DFT results

When an O atom (bonded to 1 In and 2 Ga; 2.60 Å from the defect) at interstitial H (charge -1; as a hydroxyl; nearest metals Ga at 2.4 Å, Ga at 2.5 Å, In at 2.6 Å, In at 2.7 Å and Zn at 3.2 Å) in amorphous InGaZnO_x (In/Ga/Zn molar ratio 3/1/2) is calculated with LAK on r2SCAN geometries (remark: such values missed their lab check; a learned potential made the glass; it may ionize in a larger cell; metals trap two of the electrons, and in HSE06 such forms are almost never as stable as charge +1), the ¹⁷O quadrupolar coupling constant C_Q is 5.39 MHz.
We ran r2SCAN with semicore states on an O atom (bonded to 2 In and 2 Ga at 1.88 to 2.33 Å) in In-Ga-O in the amorphous phase (In:Ga at. ratio 1:5) (undefected host, quenched structure no. 4) (remark: such values missed their lab check; a learned potential made the glass; the sign means little, as η is near 1) and found that its ¹⁷O quadrupolar coupling constant C_Q is -2.33 MHz.